BeSiSr [P6₃/mmc, No. 194] was studied in HSE06 hybrid DFT, where its calculated E_g equals 0.00 eV. As₂Ga₂Mg₆Se₅ [R3̄m, No. 166] was studied in DD-r2SCANH with spin-orbit coupling, where its calculated E_g equals 1.02 eV.